First-principles data

When LaRu$_{4}$Sb$_{12}$ (space group Im$\bar{3}$) is calculated with r2SCAN, the Sb quadrupolar asymmetry parameter η$_{Q}$ is 0.39, the absolute value of eQV_zz/h at the antimony nucleus is 253 MHz and the highest pure quadrupole resonance frequency of antimony is 73.7 MHz.